Computed values

| formula | space group | functional | result |
|---|---|---|---|
| BiMo2F11 | Ibam | r2SCAN+U | electron m* (∥ b) 2.4 m_e; electron effective mass along a 3.7 m_e; me* along c 31 m_e |
| HgCd2F6 | P42/mnm | DFT-r2SCAN | ab-plane effective electron mass 0.46 m_e; me* along c 0.42 m_e |
| C7H16NPSi | P21/m | r2SCAN+rVV10 | electron effective mass along a direction 11° from [10−1] 2.5 m_e; electron effective mass along a direction 4° from [101] 8.7 m_e; electron m* (∥ b) 17 m_e |
| AcGeMoO6 | P312, no. 149 | r2SCAN+U | ab-plane effective electron mass 7.1 m_e; me* along c 5.5 m_e |
| Cs2ReCl5F | I4mm, no. 107 | r2SCAN+rVV10 | ab-plane effective electron mass 23 m_e |
| Na3PrY2Te6 | C2/m, no. 12 | r2SCAN+rVV10 | electron effective mass along a 0.41 m_e; electron m* (∥ b) 0.42 m_e; effective electron mass along c* 0.61 m_e |
| Cs4TeSe | P4/mmm | r2SCAN+rVV10 | ab-plane effective electron mass 0.36 m_e; me* along c 0.34 m_e |
| C2H8CdCl2N4S2 | Pmn21, no. 31 | r2SCAN+rVV10 | electron effective mass along a 0.78 m_e; electron m* (∥ b) 0.92 m_e; me* along c 3.0 m_e |
| ordered Ba0.5Sr1.5Sn | Pmc21, no. 26 | DFT-r2SCAN | electron effective mass along a 0.10 m_e; me* along c 0.49 m_e; electron m* (∥ b) 0.58 m_e |
| CuCr2O7·2H2O | P21/c, no. 14 | r2SCAN+rVV10 | electron m* (∥ b) 7.7 m_e; effective electron mass at 6° to the a direction 43 m_e |
| KAg2LaCl6 | R3, no. 146 | r2SCAN+rVV10 | ab-plane effective electron mass 0.63 m_e; me* along c 0.57 m_e |
| C10H10OS | P-1, no. 2 | r2SCAN+rVV10 | conduction-band effective mass at 6° to the b direction 2.1 m_e; electron effective mass me* at 9° from c 4.0 m_e; effective mass of electrons at an angle of 11° to the normal of the (100) plane 8.1 m_e |
| Tl3Bi2Cl9 | P321, no. 150 | r2SCAN+rVV10 | ab-plane effective electron mass 1.0 m_e; me* along c 0.58 m_e |
| Cu2ZrTeSeS | C2/m, no. 12 | DFT-r2SCAN | electron m* (∥ b) 0.28 m_e; electron effective mass along a direction 23° from [101] 1.1 m_e; electron effective mass along a direction 28° from [10−1] 1.8 m_e |
| Rb2KCdF5 | Immm, no. 71 | DFT-r2SCAN | electron effective mass along a 0.51 m_e; me* along c 0.54 m_e; electron m* (∥ b) 0.55 m_e |
| Ag2Hf3OF12 | R-3m | DFT-r2SCAN | ab-plane effective electron mass 0.81 m_e; me* along c 0.71 m_e |
| Rb2CdThO4 | P2/m, no. 10 | DFT-r2SCAN | electron m* (∥ b) 0.34 m_e; effective electron mass at 6° to the a direction 0.37 m_e; electron effective mass along a direction 6° from the reciprocal axis c* 0.45 m_e |
| TiVF6 | R-3 | r2SCAN+U | ab-plane effective electron mass 6.9 m_e; me* along c 8.6 m_e |
| C14H32N2O8P2 | P-1 | r2SCAN+rVV10 | electron effective mass along a direction 15° from [111] 2.0 m_e; electron effective mass along a direction 4° from [1−1−1] 2.8 m_e; electron effective mass along a direction 20° from [01−1] 12 m_e |
| CaV2O(PO4)2 | Pnma, no. 62 | r2SCAN+U | electron m* (∥ b) 15 m_e |
| C7H8Br2 | P-1 | r2SCAN+rVV10 | electron effective mass along a direction 22° from [1−1−1] 1.2 m_e; electron effective mass along a direction 5° from [1−11] 16 m_e; electron effective mass along a direction 23° from [110] 20 m_e |
| RbPBr3 | P-1, no. 2 | r2SCAN+rVV10 | conduction-band effective mass at 9° to the b direction 0.67 m_e; electron effective mass along a direction 17° from [101] 1.2 m_e; effective electron mass at 19° to the a direction 4.3 m_e |
| C25H25BrO5 | P1 | r2SCAN+rVV10 | conduction-band effective mass at 10° to the b direction 28 m_e |
| RbTlAgCl3 | P21/m, no. 11 | r2SCAN+rVV10 | me* along c 0.47 m_e; electron m* (∥ b) 0.74 m_e |
| K4ZnP2S8 | P-1, no. 2 | r2SCAN+rVV10 | effective electron mass at 4° to the a direction 0.84 m_e; effective electron mass at 16° to the b* axis 1.2 m_e; electron effective mass along a direction 16° from the reciprocal axis c* 2.7 m_e |
| ordered Na2.5Li1.5TiS4 | C2/c, no. 15 | DFT-r2SCAN | effective electron mass at 9° to the a direction 2.0 m_e; electron m* (∥ b) 3.0 m_e; electron effective mass along a direction 9° from the reciprocal axis c* 3.3 m_e |
| KLaSe2 | R-3m, no. 166 | r2SCAN+rVV10 | ab-plane effective electron mass 0.64 m_e; me* along c 0.69 m_e |
| BaPuO2(TeO3)2 | C2/m | r2SCAN+rVV10 | electron m* (∥ b) 2.2 m_e; me* along c 28 m_e |
| C13H11N | Pc | r2SCAN+rVV10 | effective mass of electrons normal to the (100) plane 2.0 m_e; me* along c 5.3 m_e; electron m* (∥ b) 40 m_e |
| Bi2Sb2Te3Se3 | R3m | r2SCAN+rVV10 | ab-plane effective electron mass 0.20 m_e; me* along c 0.37 m_e |
| Rb5AuI4 | I4/mmm, no. 139 | r2SCAN+rVV10 | ab-plane effective electron mass 0.41 m_e |
| Sr2PH | P21/c, no. 14 | DFT-r2SCAN | electron effective mass along [101] 0.67 m_e; electron m* (∥ b) 1.3 m_e; electron effective mass along a direction 3° from [10−1] 2.2 m_e |